First-principles data

1. Hf(NMe2)4 adsorbed on bare Ag(111), coverage 0.87 per nm², intact: r2SCAN+rVV10 (remark: this method missed its lab check) adsorption energy (negative if bound) -1.60 eV
2. N2 adsorbed on bare wurtzite-phase ZnO(10-10), molecular adsorption, coverage 0.75 nm⁻²: ωB97M-V//r2SCAN+rVV10 adsorption energy (negative if bound) -0.28 eV
3. perfluoro-1,3-butadiene on the bare Cu(100) surface, molecular adsorption, coverage 0.99 nm⁻²: rev-vdW-DF2 (remark: the same calculation in r2SCAN+rVV10 missed its lab check) adsorption energy (negative if bound) -0.69 eV
4. HCN on Al/Ir-terminated IrAl(110) at an initial Al adatom coverage of 15.6 × 10¹⁴ cm⁻², surface cell area 1.02 nm²: rev-vdW-DF2 (remark: this method missed its lab check on clean surfaces) adsorption energy (negative if bound) -1.71 eV, change in adsorption energy from the clean surface (positive if weaker) -0.46 eV
5. B2H6 on aminated monoclinic HfO2(001) bearing 3.8 nm⁻² bridging NH2 and 3.8 nm⁻² bridging OH, molecular adsorption, coverage 0.95 nm⁻²: rev-vdW-DF2//r2SCAN+rVV10 (remark: not checked against measurements; the surface is metastable, as it has a lower form) adsorption energy (negative if bound) -0.35 eV
6. Rh(EtCp)(chd) adsorbed on Rh(111) precovered with 7.6 O per nm², 1.57 nm² cell, chd: 1,3-cyclohexadiene: optB88-vdW//rev-vdW-DF2 (remark: the same calculation in rev-vdW-DF2 missed its lab check on clean surfaces; the layer rearranges into a lower form than its reference; includes a transfer of charge that depends on the cell, and is probably overstated; the layer has a lower arrangement that the search missed; the search may have missed a lower arrangement of the layer) adsorption energy (negative if bound) -1.52 eV
7. Mo(CO)6 adsorbed on Mo(321) precovered with 10.8 NH per nm², 1.67 nm² cell: rev-vdW-DF2 (remark: this method missed its lab check on clean surfaces) adsorption energy (negative if bound) -0.45 eV
8. TiI4 adsorbed on Al-terminated Al3Ti(110) precovered with 17.1 H per nm², 1.4 nm² cell: rev-vdW-DF2 (remark: this method missed its lab check on clean surfaces; the surface itself rearranges; the layer rearranges into a higher form than its reference, and a lower one may exist; an adsorbed state may be short-lived; it may split as it lands; the search may have missed a lower arrangement of the layer) adsorption energy (negative if bound) -1.48 eV, change in adsorption energy from the clean surface (positive if weaker) 0.96 eV
9. AlH2(CH3) adsorbed on Al-terminated NiAl(100): RPBE//rev-vdW-DF2 (remark: the same calculation in rev-vdW-DF2 missed its lab check) adsorption energy (negative if bound) -2.29 eV, formation energy (against Al(s), CH4(g) and H2(g)) -0.74 eV
10. octafluorocyclobutane adsorbed on bare In0.5Ga0.5As(110), molecular adsorption, coverage 0.69 nm⁻²: HSE06-D3//r2SCAN+rVV10 (remark: the same calculation in r2SCAN+rVV10 missed its lab check; the alloy is an ordered stand-in) adsorption energy (negative if bound) -0.37 eV
11. InMe3 adsorbed on α-quartz SiO2(0001) with 9.7 F per nm², molecular adsorption, coverage 0.70 nm⁻²: rev-vdW-DF2//r2SCAN+rVV10 (remark: not checked against measurements) adsorption energy (negative if bound) -0.32 eV
12. AlH(CH3)2 adsorbate on RuAl(100) (Al termination) precovered with acetylacetonate at 2.5 nm⁻², 1.61 nm² cell, acac: acetylacetonate: optB88-vdW//rev-vdW-DF2 (remark: the same calculation in rev-vdW-DF2 missed its lab check on clean surfaces) adsorption energy (negative if bound) -1.61 eV
13. atomic I adsorbed on Si-terminated PtSi(011) (axes b < a < c) precovered with 4.4 PF3 per nm², surface cell area 1.58 nm²: optB88-vdW//rev-vdW-DF2 (remark: the same calculation in rev-vdW-DF2 missed its lab check on clean surfaces; the layer rearranges into a lower form than its reference; an adsorbed state may be short-lived; the search may have missed a lower arrangement of the layer) adsorption energy (negative if bound) -2.31 eV, change in adsorption energy from the clean surface (positive if weaker) 0.41 eV
14. SiH2Cl2 adsorbed on Ru/Si-terminated CsCl-type RuSi(110) precovered with 14.4 Si per nm², 0.97 nm² cell: RPBE//rev-vdW-DF2 (remark: the same calculation in rev-vdW-DF2 missed its lab check on clean surfaces) adsorption energy (negative if bound) 0.19 eV
15. atomic N adsorbed on fluorinated α-Al2O3(0001), with 5.1 terminal F and 5.1 bridging F per nm², coverage 0.73 per nm²: rev-vdW-DF2//r2SCAN+rVV10 (remark: not checked against measurements; a bond of the surface opens) adsorption energy (negative if bound) -0.49 eV, adsorption energy (against half a free N2 molecule) 4.67 eV
16. HCOOH(ad) on an Ir(111) slab preloaded with 3.1 acac ligands per nm², 1.61 nm² cell, acac: acetylacetonate: rev-vdW-DF2 (remark: this method missed its lab check on clean surfaces; the layer rearranges into a lower form than its reference; the layer has a lower arrangement that the search missed; the search may have missed a lower arrangement of the layer) adsorption energy (negative if bound) -0.68 eV
17. CH4/GaN(0001), H on 3/4 of the outermost Ga atoms, molecular adsorption, coverage 0.95 nm⁻²: RPBE-D3//r2SCAN+rVV10 (remark: not checked against measurements; the slab has an unscreened polarization field) adsorption energy (negative if bound) -0.26 eV
18. Pt(CH2CHCH2)2/Pt(111) adsorption system: r2SCAN+rVV10//rev-vdW-DF2 (remark: the same calculation in rev-vdW-DF2 missed its lab check) adsorption energy (negative if bound) -3.84 eV, formation energy (against Pt(s), CH4(g) and H2(g)) 4.53 eV
19. SiFI3 on Si-terminated Mo5Si3(110): optB88-vdW//rev-vdW-DF2 (remark: the same calculation in rev-vdW-DF2 missed its lab check) adsorption energy (negative if bound) -0.87 eV, formation energy (against HF(g), SiH4(g), HI(g) and H2(g)) -4.14 eV
20. CF4/AlN(10-10) adsorption system with a bare substrate, molecular adsorption, coverage 1.08 nm⁻²: rev-vdW-DF2//r2SCAN+rVV10 (remark: not checked against measurements) adsorption energy (negative if bound) -0.24 eV
21. Hf(NMe2)4 adsorbed on bare 4H-SiC(11-20), coverage 0.93 per nm², intact: ωB97M-V//r2SCAN+rVV10 (remark: the same calculation in r2SCAN+rVV10 missed its lab check; partly dissociated, with a bond stretched by over 18%) adsorption energy (negative if bound) -5.99 eV
22. MoO2Cl2 on hydroxylated monoclinic ZrO2(001) with 7.5 bridging OH per nm², molecular adsorption, coverage 0.93 nm⁻²: r2SCAN+rVV10 (remark: not checked against measurements; partly dissociated, with a bond stretched by over 18%; distant slab atoms move, so it may depend on the cell's size) adsorption energy (negative if bound) -2.08 eV
23. MoI4 adsorbed on Si-terminated tetragonal MoSi2(112) precovered with 19.4 Mo per nm², 1.24 nm² cell: r2SCAN+rVV10//rev-vdW-DF2 (remark: the same calculation in rev-vdW-DF2 missed its lab check on clean surfaces; the surface itself rearranges; the layer rearranges into a lower form than its reference; an adsorbed state may be short-lived; it may split as it lands) adsorption energy (negative if bound) -8.98 eV
24. SiI3CH2CHCH2 on Co/Si-terminated CoSi2(110): RPBE//rev-vdW-DF2 (remark: the same calculation in rev-vdW-DF2 missed its lab check) adsorption energy (negative if bound) 0.01 eV, formation energy (against CH4(g), SiH4(g), HI(g) and H2(g)) 1.49 eV
25. SiHCl3 adsorbed on the silicon-terminated (112) face of tetragonal WSi2 already covered with 6.4 bromine atoms per square nanometer, surface cell area 1.24 nm²: rev-vdW-DF2 (remark: this method missed its lab check on clean surfaces; the surface itself rearranges; the layer has a lower arrangement that the search missed) adsorption energy (negative if bound) -0.36 eV, change in adsorption energy from the clean surface (positive if weaker) 0.04 eV
26. CH3CH2CH2CH3 adsorbed on Al-terminated Ni2Al3(10-11): RPBE//rev-vdW-DF2 (remark: the same calculation in rev-vdW-DF2 missed its lab check) adsorption energy (negative if bound) 0.17 eV, formation energy (against CH4(g) and H2(g)) 2.56 eV
27. N2 adsorbed on Ge(100)-(2×1), with one OH and one H on each dimer, and every OH on the same side of the row, coverage 0.78 per nm², intact: HSE06-D3//r2SCAN+rVV10 (remark: not checked against measurements) adsorption energy (negative if bound) -0.15 eV
28. SiH2I2 adsorbed on fluorinated bixbyite In2O3(111), with 3.4 bridging F per nm², coverage 0.56 per nm², intact: HSE06-D3//r2SCAN+rVV10 (remark: not checked against measurements; partly dissociated, with a bond stretched by over 18%; at best metastable, as a reacted form is lower in r2SCAN+rVV10; a bond of the surface opens) adsorption energy (negative if bound) -2.16 eV
29. adsorbed CH3CH(CH3)NH2 on θ-CuAl2(101) with mixed Al/Cu termination: rev-vdW-DF2 (remark: this method missed its lab check) adsorption energy (negative if bound) -1.18 eV, formation energy (against CH4(g), NH3(g) and H2(g)) 0.90 eV
30. MeOH adsorbed on fluorinated MgO(111), with 13.1 bridging F per nm², molecular adsorption, coverage 1.09 nm⁻²: HSE06-D3//r2SCAN+rVV10 (remark: not checked against measurements) adsorption energy (negative if bound) -0.23 eV
31. SiHMe3 adsorbed on fluorinated anatase TiO2(101), with 5.2 terminal F and 5.2 bridging F per nm², molecular adsorption, coverage 0.86 nm⁻²: ωB97M-V//r2SCAN+rVV10 (remark: not checked against measurements; at best metastable, as a reacted form is lower in r2SCAN+rVV10) adsorption energy (negative if bound) -0.41 eV
32. SiH4 adsorbed on Si-precovered Ru(10-15) with 5.9 Si atoms per nm², surface cell area 1.35 nm²: rev-vdW-DF2 (remark: this method missed its lab check on clean surfaces; it may split as it lands) adsorption energy (negative if bound) -1.93 eV